1. triclinic La4V3O12(PO4) (space group P1, triclinic): HSE06 computed bandgap energy 5.06 eV
2. NaLa2Al3Hf2O12 (space group I41/acd): HSE06 computed smallest direct gap 5.76 eV, density 6.04 g cm⁻³, formation energy with respect to competing phases 18 meV atom⁻¹
3. MnAl (space group Pnma): r2SCAN shear elastic modulus 73 GPa, elastic modulus (E) 175 GPa
4. triclinic Sr16Ca8Ti23TeO72 (space group P1, triclinic): r2SCAN computed bandgap energy 1.16 eV
5. triclinic Ba4AlSe5 (space group P-1, triclinic): r2SCAN+rVV10 density 4.62 g cm⁻³, E_coh 4.62 eV atom⁻¹
6. monoclinic Li23Nb8O32 (space group Cm, monoclinic): r2SCAN (remark: the magnetic order is undecided) magnetic moment per atom 0.02 μB per atom
7. KYMgGe2Se6 (space group P312): the study of doping limits (r2SCAN+rVV10, against HSE06's band edges) p-type pinning energy relative to the VBM 1.17 eV
8. rhombohedral Nb6Ni16Ge3As4(10-14) surface (space group R-3m, rhombohedral), spin polarisation off: r2SCAN specific surface energy 1.86 J m-2
9. orthorhombic ScSeCl (space group Pmmn, orthorhombic): r2SCAN+D4 shear elastic modulus 18 GPa, elastic modulus (E) 45 GPa
10. wollastonite (CaSiO3) (space group P-1, triclinic): HSE06 computed bandgap energy 6.65 eV
11. TaCd6Al2 (space group I4/mmm), (001) surface: the study of adsorption in HSE06+D4 (starting from r2SCAN's structures) HSE06+D4 adsorption energy of oxygen 1.22 eV
12. Li12Ge2S5 (space group R-3m), (01-18) surface: r2SCAN (remark: may be polar) specific surface energy 0.53 J m-2